Simulation summary

Crystal & Symmetry & Theory & Result \\
\hline
La2AuAs2O & C2/m & r²SCAN & average La Bader charge 1.84 e; average Au Bader charge -0.58 e; average As Bader charge -0.88 e; average O Bader charge -1.36 e \\
intermetallic MnAgAu4Al2 & #166 & r²SCAN & average Mn Bader charge 0.99 e; average Ag Bader charge 0.14 e; average Au Bader charge -1.15 e; average Al Bader charge 1.73 e \\